Calculated properties

Q: What does HSE06 give for K2MgGeCl6 (R-3)?
A: The theoretical bandgap is 4.3 eV.

Q: What does PBEsol give for Hg4S3Te (P3m1)?
A: The lowest zone-centre optic mode frequency (negative when imaginary) is 14.75 cm-1.

Task: estimate the PBEsol result for BaRh2In (R-3m).
Answer: bulk modulus B0 68 GPa

Task: estimate the PET-OMAD-S (machine-learned potential) result for Ba3Zn2 (P-3m1).
Answer: polycrystalline shear modulus in the Voigt-Reuss-Hill approximation 9.01 GPa, VRH-averaged elastic modulus E 22.76 GPa, elastic modulus C11 27.62 GPa, elastic modulus C12 10.69 GPa, elastic modulus C13 10.24 GPa and elastic modulus C33 26.35 GPa